Calculated properties

Pt substituting for Ta in amorphous Ta4N5, average over sites by RPBE on r2SCAN geometries (remark: not checked against measurements; a learned potential made the glass; other atoms move most in some hops; some hops don't start from their lowest state; sites were chosen for an easy hop of the host's atom) => vacancy exchange barrier with a neighboring Ta vacancy 1.17 eV